{"formula": "In5AlAs6", "sg": "R3", "case": "neutral As-site vacancy (site 3 of 4), 48-atom supercell, referenced to the pure elements", "xc": "HSE06 hybrid DFT", "remark": "doubtful: it includes the strain energy of another functional's geometry", "energy of formation [eV]": 2.8}
{"formula": "InSn3", "sg": "P-6m2", "xc": "DFT (PBEsol)", "formation energy per atom [eV per atom]": 0.0}
{"formula": "ZrTa2AlC2", "sg": "P6_3/mmc", "case": "neutral Al-site vacancy, 48-atom supercell, referenced to the pure elements", "xc": "PET-OMAD-S (machine-learned potential)", "energy of formation [eV]": 2.8}
{"formula": "MgInAlO4", "sg": "Cm", "case": "neutral Al-site vacancy (4-fold site), 28-atom supercell, referenced to the pure elements", "xc": "SevenNet-l3i5 (machine-learned potential)", "energy of formation [eV]": 10.0}
{"formula": "rubidium nickel tribromide(10-10) slab", "sg": "P6_3/mmc", "case": "d_slab = 18.8 Å", "xc": "HSE06 hybrid DFT", "remark": "not the ground state", "mean NN distance [Å]": 2.774, "vertical distance between the film's topmost and bottommost nuclei [Å]": 16.96, "smallest interatomic separation [Å]": 2.535}
{"formula": "V3Pd5", "sg": "Cmmm", "case": "neutral Pd vacancy (site 3 of 3), 32-atom cell", "xc": "r2SCAN+D3(BJ)", "remark": "doubtful: the cells may be in different spin or electronic states, so their differences needn't come from the stated change", "mean density of states in a window of roughly ±0.4 eV centred on E_F [states/eV per atom]": 0.927, "net magnetic moment of the simulation cell (spin only) [μB]": 20.44}
{"formula": "In6Al7", "sg": "R-3m", "xc": "PET-MAD-S 1.6 (machine-learned potential)", "Voigt–Reuss–Hill shear modulus [GPa]": 10.01, "isotropic Young's modulus in the Voigt–Reuss–Hill (VRH) scheme [GPa]": 28.37, "elastic constant C11 [GPa]": 76.42, "elastic constant C12 [GPa]": 54.69, "elastic constant C13 [GPa]": 44.72, "elastic constant C33 [GPa]": 73.55}
{"formula": "rutile nickel fluoride", "sg": "P4_2/mnm", "case": "In at the Ni position, 1/8 substitution", "xc": "r2SCAN meta-GGA", "remark": "doubtful: the moment doesn't fit the electron count, so bands are partly filled on this k-mesh", "net magnetic moment of the simulation cell (spin only) [μB]": 1.342, "largest local spin magnetic moment μ_spin [μB]": 1.714}
{"formula": "TiRu3RhAl3", "sg": "P4mm", "xc": "DFT (PBEsol)", "incompressibility [GPa]": 220}
{"formula": "cobalt distannide", "sg": "I4/mcm", "case": "Nb at the Sn position, 1/16 substitution", "xc": "DFT-LDA", "remark": "doubtful: it includes the strain energy of another functional's geometry", "substitutional energy [eV]": 0.2}
{"formula": "potassium tantalate", "sg": "Cmmm", "case": "neutral O-site vacancy (site 3 of 3), 30-atom supercell, referenced to the pure elements", "xc": "MACE-MPA-0+D3(BJ) (machine-learned potential)", "energy of formation [eV]": 6.0}
{"formula": "RuIrNi2Al4(11-20) slab", "sg": "R-3m", "case": "d_slab = 10.4 Å", "xc": "r2SCAN+rVV10", "electron work function [eV]": 5.0}